{"formula": "TaHoBa2O6 (110) surface", "sg": "No. 225", "case": "5.9 Å film", "xc": "hybrid DFT (HSE06)", "CBM depth below vacuum [eV]": 2.48}
{"formula": "AuYO (100) surface", "sg": "No. 129", "case": "3.8 Å film", "xc": "r2SCAN+rVV10", "CBM depth below vacuum [eV]": 3.38}
{"formula": "InTlSe", "case": "(100)-oriented film, about 11 Å thick (on the ordered crystal's own axes), with K for the outermost Tl", "xc": "hybrid DFT (HSE06)", "CBM depth below vacuum [eV]": 1.75}
{"formula": "PoSbBr", "sg": "No. 156", "case": "ultrathin sheet, 2 layers", "xc": "TPSS", "remark": "doubtful", "CBM depth below vacuum [eV]": 6.09}
{"formula": "In4NP2As", "sg": "Cm", "case": "(010) surface, 6.0 Å film", "xc": "DFT (PBEsol)", "CBM depth below vacuum [eV]": 4.43}
{"formula": "Mg2SnSiP4", "sg": "I-4", "case": "(100) surface, 8.7 Å film", "xc": "r2SCAN+rVV10", "CBM depth below vacuum [eV]": 3.81}
{"formula": "Cu2Sr3O5 (010) surface", "sg": "No. 71", "case": "3.9 Å film", "xc": "DFT (PBEsol)", "CBM depth below vacuum [eV]": 3.65}
{"formula": "MoFr2OCl5 (100) surface", "sg": "No. 107", "case": "3.6 Å film", "xc": "HSEsol", "CBM depth below vacuum [eV]": 3.74}
{"formula": "NaO2Cl (100) surface", "sg": "No. 15", "case": "11.6 Å film", "xc": "DFT (PBEsol)", "CBM depth below vacuum [eV]": 2.57}
{"formula": "La2OSe2", "sg": "Cmc21", "case": "(100) surface, 6.2 Å film", "xc": "DFT (PBEsol)", "CBM depth below vacuum [eV]": 2.67}
{"formula": "Ac2SiBr2", "sg": "No. 164", "case": "ultrathin sheet, 2 layers", "xc": "HISS", "CBM depth below vacuum [eV]": 4.04}
{"formula": "AlSiO3 (10-10) surface", "sg": "No. 162", "case": "12.3 Å film", "xc": "HISS", "CBM depth below vacuum [eV]": 1.46}
{"formula": "HgCdSeTe (010) surface", "sg": "No. 26", "case": "7.7 Å film", "xc": "DFT (LDA)", "CBM depth below vacuum [eV]": 4.35}
{"formula": "HfAg2Cl6", "sg": "No. 162", "case": "ultrathin sheet, 2 layers", "xc": "rVV10", "CBM depth below vacuum [eV]": 4.51}
{"formula": "Sr4SbTe2Cl (100) surface", "sg": "No. 139", "case": "9.8 Å film", "xc": "DFT (r2SCAN)", "CBM depth below vacuum [eV]": 2.21}
{"formula": "Cd2MgTe3 (010) surface", "sg": "No. 9", "case": "20.6 Å film", "xc": "hybrid DFT (HSE06)", "CBM depth below vacuum [eV]": 3.62}